Calculated properties

1. α-cristobalite SiO$_2$ (101) with silanol number α$_{OH}$ = 4.9 nm⁻² (single silanols), C atom (in C6H20HfN3O3Sn; bonded to 3 H and N; C-N 1.47 Å; one of 2 alike) of the adsorbed product of the step Sn-O-H* + Hf(NMe2)4 → Sn-O-Hf(NMe2)3* + HNMe2 (earlier: SnCl4 binds at O-H and loses Cl as HCl, then H2O replaces the grafted group's Cl with OH, releasing HCl (three times)), 0.61 nm⁻² coverage: r²SCAN+rVV10 (remark: the product may have lower forms) shortest C–H bond 1.09 Å, longest C–H bond 1.10 Å, Δz above the uppermost heavy atom of the adsorbate-free surface 2.9 Å
2. a-InGaZnO$_4$ at a low density of 5.53 g/cm³, H atom (neighbours Zn at 1.68 Å (which has 4 O), Zn at 1.88 Å (4 O), Zn at 2.06 Å (4 O); nearest O at 2.52 and 2.55 Å) at interstitial H (charge -1; as H on metal; nearest metals Zn at 1.7 Å, Zn at 1.9 Å, Zn at 2.1 Å, Ga at 2.7 Å and Zn at 2.7 Å): r²SCAN (remark: such values missed their lab check, which had only other elements; a learned potential made the glass; usually not the lowest form at this charge) quadrupolar coupling C_Q(²H) 0.040 MHz, η$_Q$ 0.69
3. amorphous phase of In-Ga-Zn-O with 4:2:3 cation stoichiometry, O atom (of a hydroxyl; neighbours Zn at 2.02 Å (which has 4 O), In at 2.21 Å (6 O), Zn at 2.26 Å (5 O); H at 0.970 Å; 0.97 Å from the defect) at interstitial H (charge +1; as a hydroxyl; nearest metals Zn at 2.5 Å, Zn at 2.7 Å, Zn at 2.8 Å, In at 2.9 Å and Ga at 3.6 Å): r²SCAN with a full core hole (remark: such values missed their lab check; a learned potential made the glass) E$_{onset}$(with defect) − E$_{onset}$(without defect) for the same atom's O K-edge absorption 2.04 eV, O K-edge XAS centroid shift vs. the same atom in the defect-free structure 0.75 eV
4. 3C-SiC (F-43m), W on C's site, charge +4, W relaxed off the site, like an interstitial beside a vacancy: HSE smallest eigenvalue of the on-site force-constant matrix of W 29.9 eV/Å², W self-force constant in the principal direction of intermediate stiffness 41.3 eV/Å², largest eigenvalue of the on-site force-constant matrix of W 41.3 eV/Å²
5. TiSi (titanium monosilicide) (Pnma), freestanding 0.18-nm-thick (010)-oriented thin film, 1-atomic-layer slab: r²SCAN (remark: not checked against measurements; partly reconstructed from the ideal cut; magnetic here, unlike the bulk, perhaps spuriously) formation energy per atom relative to the parent bulk crystal at 0 K 2.205 eV per atom, effective surface energy γ$_{eff}$ at 0 K (excess energy per nominal area) 2.17 J m-2
6. WSi$_2$ (tungsten disilicide) (I4/mmm), Si randomly substituted for W, 10% of W sites, equivalent to 3.2 per 100 total lattice sites: GGA-PBEsol typical W–W NN distance 3.19 Å, typical d$_{NN}$(W→Si) 2.59 Å, typical Si–Si NN distance 2.58 Å
7. ferroelectric orthorhombic (Pca2_1) Hf$_{0.5}$Zr$_{0.5}$O$_2$(111) sandwiched between short-circuited Ir(111) electrodes, d = 8 cation planes, ordered cation sublattice, fcc Ir strained to be commensurate with the film, one domain, abrupt junctions, P referred to cubic fluorite and pointing toward higher plane numbers: r²SCAN+rVV10 (remark: not checked against measurements) g(E$_F$) for cation layer 7 0.0041 per eV per cation, g(E$_F$) for cation layer 8 0.073 per eV per cation
8. TiAl$_3$ (titanium trialuminide) (I4/mmm), lanthanum at the titanium position: r²SCAN (remark: not checked against measurements) defect formation energy of dissolved La, chemical potentials fixed by bulk La and bulk Ti 2.89 eV